At the r2SCAN+rVV10 level, single Sn atom on freestanding pristine monolayer 1H-MoSe2 (remark: not checked against measurements; assumes that the spin changes freely) shows an energy barrier for passing through the monolayer from the landing site of 4.24 eV.